{"compound": "CH₂C(C)CH₂* + O* → CH₂C(C)CH* + OH* on Ru(0001)", "method": "RPBE//rev-vdW-DF2", "remark": "not checked against measurements", "reaction energy (each species adsorbed separately) [eV]": 0.86}